Calculated properties

InAlO2 in Cm by r2SCAN+rVV10 => lowest optical phonon at the zone centre (negative if imaginary) 37.69 cm⁻¹
chalcopyrite MgGeP2, +0.8% uniaxial strain along [001] by HISS => theoretical band gap 2.44 eV; vs experimental value: unstrained MgGeP2 (sphalerite, F-43m): band gap = 2.0 eV
WSnMo2S8 in P-6m2 by rVV10 (remark: without LO-TO splitting) => highest zone-center phonon frequency 424 cm-1
Y2AsN in P4/mmm by optB86b-vdW => theoretical band gap 0.00 eV